## CCeCr2Si2 [P4/mmm], (100) slab, CrSi2-terminated, with CeCrC beneath
DFT (r2SCAN) results
work function φ: 5.1 eV

## ErFe2Si2 [I4/mmm], (001) slab, terminated by a half-occupied layer of Er, with Si beneath
DFT (r2SCAN) results
work function φ: 2.7 eV

## TaMnRuRh [F-43m], (100) surface, ending in RuRh over TaMn
DFT (r2SCAN) results
work function φ: 4.2 eV

## Tb4Bi3 [I-43d], (110) surface, ending in half a plane of Tb over Bi
r2SCAN+rVV10 results
work function φ: 3.1 eV

## Nd2Zn5Sn [Cmcm], (001) surface, ending in Zn over Zn and Nd
DFT (r2SCAN) results
work function φ: 4.3 eV

## CoNSr2Zn [P4/mmm], (001) slab, Sr2N-terminated, with CoZn beneath
DFT (r2SCAN) results
work function φ: 2.5 eV

## Ag2AlGaY4 [R-3m], (0001) slab, Ag-terminated, with Y beneath
DFT (r2SCAN) results
work function φ: 3.3 eV

## Cu2HgS2SnTe2 [C2], (001) slab, terminated by a half-occupied layer of Te, with Hg beneath
r2SCAN+rVV10 results
work function φ: 4.7 eV

## InPtTh [P-62m], (10-10) slab, In-terminated, with Pt beneath
DFT (r2SCAN) results
work function φ: 4.3 eV

## BS2Se3Y6 [C2/m], (10-1) slab, Y-terminated, with Y4BSe3S2 beneath
DFT (r2SCAN) results
work function φ: 2.6 eV

## CaBe2Ge2-type Ir2Si2Y, (101) slab, terminated by 2 Y, with IrSi beneath
DFT (r2SCAN) results
work function φ: 2.6 eV

## Ba8Pt5 [Amm2], (010) surface, ending in Pt over Ba
DFT (r2SCAN) results
work function φ: 2.2 eV

## CuGeAsS [R3m], (0001) surface, ending in Cu over S
DFT (r2SCAN) results
work function φ: 3.7 eV

## Ba4Ca4Sr [I4/mmm], (110) slab, Ba2Ca-terminated, with SrCa2 beneath
DFT (r2SCAN) results
work function φ: 2.4 eV

## half-Heusler NiSbTb, (100) slab, Ni-terminated, with TbSb beneath
DFT (r2SCAN) results
work function φ: 3.5 eV

## AlSr3Zn3 [C2/m], (20-1) slab, Sr-terminated, with 2 Sr beneath
DFT (r2SCAN) results
work function φ: 2.4 eV